DFT results

GaBN2 (R3m), (11-20) surface, 4.3 Å film by HSE06@PBE → theoretical energy gap 2.0 eV
alpha-Sn, (110) facet, 11.6 Å film, hydrogen-capped by PBE → VBM depth below vacuum 4.5 eV
kesterite ZnAg2SiSe4 by PBE → electron band mass 0.10 m_0
fluorite-type In2Au, (110) facet, 9.2 Å film by PBEsol (remark: doubtful) → density of states within about 0.2 eV of the Fermi energy 0.397 states/eV per atom
perovskite NiCaH3, lead replacing calcium (PbCa), 1 in 8 by SevenNet-0 (machine-learned potential) → substitution energy 3.4 eV
BiRuO3 (R3c) by PBEsol (remark: doubtful: it includes the strain energy of another functional's geometry) → formation energy -1.0 eV per atom
Mo4S3Se3Te2 (Pm, no. 6) by B3LYP → theoretical largest spacing between adjacent energy levels near the Fermi level 1.454 eV, theoretical energy gap between occupied and unoccupied states 1.454 eV
SnHfS4 (P3m1, no. 156), arsenic replacing sulfur (AsS) (site 4 of 4), 6.25% As by HSE06 (remark: doubtful: differences from other cells or methods may come from unequal k-meshes, smearings or other settings) → net spin magnetization integrated over the cell 1 Bohr magnetons, largest local spin magnetic moment μ_spin 0.286 Bohr magnetons
ordered Ga0.2Al0.8Sb (R3m, no. 160) by PET-MAD-S 1.6+D3(BJ) (machine-learned potential) → lowest zone-center optical phonon frequency (negative if imaginary) 33.55 cm-1
Sc2CdS4 (I-4, no. 82), lead replacing scandium (PbSc) (site 2 of 2), 1 in 10 by PBE → net spin magnetization integrated over the cell 0.998 Bohr magnetons, largest local spin magnetic moment μ_spin 0.116 Bohr magnetons
ordered Sn0.25Si0.625Ge0.125 (P3m1, no. 156) by LAK → density of states within about 0.4 eV of the Fermi energy 0.031 states/eV per atom
SbVSe4 (P2/m, no. 10), 2D form, 1 layer by PET-OMat-S (machine-learned potential) (remark: doubtful: it includes the strain energy of another functional's geometry) → formation energy -0.4 eV per atom
BiSbSTe2, neutral sulfur-site vacancy (VS) (next to 2 Bi and 4 Sb) in a sheet, 20-atom cell by HSE06 → theoretical largest spacing between adjacent energy levels near the Fermi level 0.826 eV, theoretical energy gap between occupied and unoccupied states 0.543 eV
TaSnS4 (P-3m1), neutral Sn-on-S antisite (next to 3 Ta), 24-atom cell, from the pure elements by SevenNet-l3i5 (machine-learned potential) (remark: doubtful: it includes the strain energy of another functional's geometry) → ΔEf 2.6 eV
GeSb2SeTe3, 2D form by PBE (remark: doubtful) → E_vac − E_CBM 4.7 eV
Hf3SiO8 (Cmmm), (010) surface, 9.9 Å film by MACE-MPA-0 (machine-learned potential) → surface energy per unit area 0.8 J/m^2
güggenite (Cu2MgO3), (010) facet, 14.3 Å film by PBE → avg. NN distance rNN 1.962 Å, film thickness t from the outermost nuclear positions 12.40 Å, separation of the closest pair of atoms 1.903 Å
Sb4S3Te3, Cl substituting for S (5-fold site) in a sheet, 1 in 6 by PBE (remark: doubtful) → net spin magnetization integrated over the cell 0.313 Bohr magnetons, largest local spin magnetic moment μ_spin 0.019 Bohr magnetons
LiP5 (Pna2_1, no. 33), (100) facet, 5.3 Å film by PBEsol (remark: doubtful: it includes the strain energy of another functional's geometry) → surface energy per unit area 0.7 J/m^2
SnHf2Ba3O9 (P4/mmm, no. 123), rubidium replacing barium (RbBa) (site 2 of 2), 1 in 6 by PBEsol → lattice parameter along the a axis 4.148 Å, c lattice constant 12.39 Å, average distance from the dopant site to its 12 nearest neighbors 2.973 Å, relative change in volume per atom 0.220 %
KH2P (P2_1/m, no. 11) by PBE → formation energy -0.3 eV per atom
NiPtSi2, (010) thin film, about 12 Å thick (on the ordered crystal's own axes), with Co for the outermost Pt by PBE → avg. NN distance rNN 2.282 Å, distance between the outermost atomic planes 9.835 Å, distance from a substituted site to the nearest host atom in the film 2.233 Å
InGa2Al2Sb5 (R3m), (11-20) surface, 4.4 Å film by r2SCAN0+D4 → E_vac − E_CBM 3.2 eV
GeSi2N4 (P2_1/m, no. 11), (010) facet, 7.4 Å film by HSE06@PBE → VBM depth below vacuum 6.7 eV